Simulation summary

Q: What does optB88-vdW//r2SCAN+rVV10 give for H2 adsorbed on methylated amorphous SiO2 (a model of SiOCH), with 2.8 Si-CH3 and 1.4 OH per nm², carrying the product of O-H* + Ru(dmpd)2 → O-Ru(dmpd)* + Hdmpd (surface cell area 1.45 nm²) (remark: not checked against measurements; one patch of a glass that a learned potential made; the precursor's own reaction is doubtful; the slab may have a lower form)?
A: The molecular adsorption energy (negative if bound) is -0.51 eV.

Task: estimate the ωB97M-V//r2SCAN+rVV10 result for (cyclopentadienyl)tris(dimethylamido)zirconium adsorbed on a full inhibitor layer of aniline (bound by aniline + OH* → C6H6N* + H2O; 4.2 per nm²), less one molecule per cell, on a-HfO2 (6.7 OH/nm²) (surface cell area 1.19 nm²) (remark: not checked against measurements; one patch of a glass that a learned potential made).
Answer: molecular adsorption energy (negative if bound) -0.93 eV

Task: estimate the HSE06-D3(BJ)//r2SCAN+rVV10 result for bis(ethylcyclopentadienyl)ruthenium adsorbed on a full inhibitor layer of 3-hexyne (bound by hexyne + H* → C6H11*; 2.7 per nm²), less one molecule per cell, on amorphous MoO3 with 4.1 OH per nm² (a model of molybdenum's native oxide) (1.46 nm² cell) (remark: not checked against measurements; one patch of a glass that a learned potential made).
Answer: molecular adsorption energy (negative if bound) -0.84 eV

Q: What does RPBE//r2SCAN+rVV10 give for bis(cyclopentadienyl)ruthenium adsorbed on clean (010) surface of orthorhombic NiSi (Pnma, b < a and b < c) (surface cell area 1.13 nm²) (remark: not checked against measurements; the adsorbed molecule has a nearly broken bond; the slab has a lower form)?
A: The molecular adsorption energy (negative if bound) is -0.11 eV.